Formula	Symmetry	System	Functional	Remark	net spin moment [μ_B/atom]	experiment
manganese trichloride	R3̄	-	LDA	-	1.0	-
AgCo₇O₈	R3̄m	+1.5% strain applied along the [0001] axis	PBE	-	0.0	-
Na₄RuIrO₆	C2	-	PBEsol	-	0.2	-
cesium copper tribromide	P6₃/mmc	-	WC	-	0.1	-
Lu₂Ni₃Si₅	Ibam	-	PBE	-	0.0	-
CdMnTe₂	Cm	-	HSEsol	-	0.0	-
La2FeAlO6	P4/mmm	-	RPBE	-	0.2	-
nickel	-	-	PW91	-	0.6	saturation moment per atom = 0.604 μB (extrapolated to 0 K)
LaYCr₂O₆	R3	+1% strain applied along the [0001] axis	PBE	-	0.0	-
Cu₂Co₃Ni₃	P4mm	-	PBEsol	-	0.9	-
NiVSbO₆	Cc	-	RPBE	not the ground state	0.2	-
Gd₂CoSi₃	P6/mmm	-	PBE+U	-	2.4	-
La₂TiFeO₆	R3̄	+2% isotropic strain within the (0001) plane	HSE03	-	0.4	-
Ru₇Pt	Im3̄m	-	PBEsol	-	0.4	-
lithium niobate-type TiFeO₃	-	+2.25% isotropic strain within the (0001) plane	rSCAN	-	0.8	-
VMn₂Tl	Fm3̄m	constrained to the VMn₂Al lattice	PBE	doubtful	0.4	-
Fe₃Co₄Ni₅	Pmm2	[001]–[010] shear strain: +5.4%	PBEsol	-	1.4	-
AgMn₄O₈	R3̄m	+2.4% strain applied along the [112̄0] axis	PBEsol	-	0.8	-
Ag₂CoSi₂O₆	Fdd2	-	PBE+U	-	0.3	-
K14Ni2O9	P1	-	PBE+U	-	0.2	-
Co₅PdNi₄	P3m1	-0.75% isotropic strain within the (0001) plane	PBEsol	-	1.1	-
neodymium hafnate pyrochlore	-	-	r2SCAN+D3(BJ)	-	0.5	-
SrAgCrF₆	P3̄1c	-	r2SCAN	-	0.3	-
FeNiB2	Amm2	-1.5% biaxial strain in the (001) plane, other dimensions held	PBEsol	-	0.2	-